First-principles data

| formula | theory | remark | Cahill-Pohl lower limit to the thermal conductivity at room temperature [W m-1 K-1] | Cahill minimum lattice thermal conductivity κ_min at high temperature [W m-1 K-1] | longitudinal sound velocity vl [km/s] | transverse speed of sound [km/s] |
|---|---|---|---|---|---|---|
| amorphous silicon zirconium boron oxide (Zr/(Si+Zr+B) = 0.24, B/(Si+Zr+B) = 0.07) | r2SCAN+rVV10 | a learned potential made the glass; the cells have voids | 0.92 | 1.0 | 5.01 | 3.01 |
| amorphous Hf-Si-O (cation ratio Hf:Si = 70:30) | r2SCAN+rVV10 | a learned potential made the glass | 0.92 | 1.0 | 4.78 | 2.59 |
| amorphous tantalum hafnium zirconium oxide (Hf/(Ta+Hf+Zr) = 0.15, Zr/(Ta+Hf+Zr) = 0.13) | r2SCAN+rVV10 | a learned potential made the glass | 0.83 | 0.90 | 4.37 | 2.39 |
| amorphous ITZO (In:Sn:Zn = 54:25:21) | r2SCAN+rVV10 | a learned potential made the glass | 0.91 | 1.0 | 4.95 | 2.50 |
| amorphous hafnium strontium zirconium oxide (Sr/(Hf+Sr+Zr) = 0.3, Zr/(Hf+Sr+Zr) = 0.19) | r2SCAN+rVV10 | a learned potential made the glass | 0.79 | 0.86 | 4.48 | 2.28 |
| amorphous gallium magnesium oxide (Mg/(Ga+Mg) = 0.29) | r2SCAN+rVV10 | a learned potential made the glass | 1.1 | 1.3 | 5.87 | 3.13 |
| amorphous SiAlON (34.4 at.% Si, 1.8 at.% Al, 48.5 at.% O and 15.3 at.% N) | r2SCAN+rVV10 | a learned potential made the glass | 1.2 | 1.5 | 7.05 | 4.10 |
| amorphous Si72Ca16P6Ti6 oxide | r2SCAN+rVV10 | a learned potential made the glass | 0.98 | 1.1 | 5.34 | 3.16 |
| amorphous Te-As (23 at.% As, balance Te) | r2SCAN+rVV10 | a learned potential made the glass; its conductivities tend to be high | 0.23 | 0.23 | 2.14 | 1.17 |
| amorphous aluminum silicon zirconium oxide (Si/(Al+Si+Zr) = 0.25, Zr/(Al+Si+Zr) = 0.05) | r2SCAN+rVV10 | a learned potential made the glass | 1.3 | 1.7 | 7.31 | 4.05 |
| amorphous Se-As-Ge (31 at.% As and 13 at.% Ge, balance Se) | r2SCAN+rVV10 | a learned potential made the glass; its conductivities tend to be high | 0.27 | 0.27 | 2.24 | 1.21 |
| amorphous S-Si-Se (21 at.% Si and 21 at.% Se, balance S) | r2SCAN+rVV10 | a learned potential made the glass; its conductivities tend to be high | 0.27 | 0.28 | 2.27 | 1.22 |
| amorphous Zr-Si-O (cation ratio Zr:Si = 61:39) | r2SCAN+rVV10 | a learned potential made the glass | 1.0 | 1.2 | 5.68 | 3.08 |
| amorphous SiC₁.₇₇₈ (2.043 g/cm3) | r2SCAN+rVV10 | a learned potential made the glass | 1.3 | 1.8 | 8.79 | 5.26 |
| amorphous Hf54Y38Al8 oxynitride with 19% N | r2SCAN+rVV10 | a learned potential made the glass | 0.90 | 0.99 | 4.95 | 2.58 |
| amorphous Se-Sb-Ag (25 at.% Sb and 7 at.% Ag, balance Se) | r2SCAN+rVV10 | a learned potential made the glass; its conductivities tend to be high | 0.28 | 0.29 | 2.36 | 1.26 |
| amorphous hafnium lanthanum zirconium oxide (La/(Hf+La+Zr) = 0.31, Zr/(Hf+La+Zr) = 0.08) | r2SCAN+rVV10 | a learned potential made the glass | 0.83 | 0.90 | 4.52 | 2.39 |
| amorphous Se-As-Sb-Ge (24 at.% As, 21 at.% Sb and 9 at.% Ge, balance Se) | r2SCAN+rVV10 | a learned potential made the glass; its conductivities tend to be high | 0.28 | 0.29 | 2.35 | 1.27 |
| amorphous Ge-Te-As-Sn (35 at.% Te, 15 at.% As and 15 at.% Sn, balance Ge) | r2SCAN+rVV10 | a learned potential made the glass; its conductivities tend to be high | 0.33 | 0.34 | 2.77 | 1.51 |
| amorphous B45N45H10 at 3.070 g/cm³ | r2SCAN+rVV10 | a learned potential made the glass; the glass is under strong stress | 2.0 | 5.1 | 14.0 | 8.43 |
| amorphous aluminum titanium barium oxide (Ti/(Al+Ti+Ba) = 0.19, Ba/(Al+Ti+Ba) = 0.13) | r2SCAN+rVV10 | a learned potential made the glass | 1.1 | 1.3 | 6.25 | 3.38 |
| amorphous Zr-Si-Hf-O (cation ratio Zr:Si:Hf = 63:31:6) | r2SCAN+rVV10 | a learned potential made the glass | 0.99 | 1.1 | 5.34 | 2.92 |
| amorphous Hf70Zn30 oxide | r2SCAN+rVV10 | a learned potential made the glass | 0.90 | 0.99 | 4.70 | 2.38 |
| amorphous Ge38Sb25Se37 | r2SCAN+rVV10 | a learned potential made the glass; its conductivities tend to be high | 0.36 | 0.37 | 2.86 | 1.60 |
| amorphous lead zirconium oxide (Zr/(Pb+Zr) = 0.5) | r2SCAN+rVV10 | a learned potential made the glass | 0.57 | 0.59 | 3.33 | 1.83 |
| amorphous SiB₀.₁₂₄ (2.244 g/cm3) | r2SCAN+rVV10 | a learned potential made the glass | 1.1 | 1.3 | 7.78 | 4.56 |
| amorphous aluminum silicon boron oxide (Si/(Al+Si+B) = 0.26, B/(Al+Si+B) = 0.19) | r2SCAN+rVV10 | a learned potential made the glass | 1.2 | 1.5 | 6.53 | 3.80 |
| amorphous Al54Ba25Si16Sr5 oxide | r2SCAN+rVV10 | a learned potential made the glass | 0.88 | 0.98 | 5.09 | 2.74 |
| amorphous Se-Te-Ge-As (29 at.% Te, 24 at.% Ge and 7 at.% As, balance Se) | r2SCAN+rVV10 | a learned potential made the glass; its conductivities tend to be high | 0.25 | 0.25 | 2.19 | 1.20 |
| amorphous Zr-Si-O (cation ratio Zr:Si = 73:27) | r2SCAN+rVV10 | a learned potential made the glass | 1.1 | 1.3 | 6.04 | 3.17 |
| amorphous germanium tantalum oxide (Ta/(Ge+Ta) = 0.45) | r2SCAN+rVV10 | a learned potential made the glass | 0.76 | 0.82 | 3.97 | 2.27 |
| amorphous lanthanum tantalum titanium germanium oxide (Ta/(La+Ta+Ti+Ge) = 0.29, Ti/(La+Ta+Ti+Ge) = 0.2, Ge/(La+Ta+Ti+Ge) = 0.18) | r2SCAN+rVV10 | a learned potential made the glass | 0.78 | 0.85 | 4.36 | 2.23 |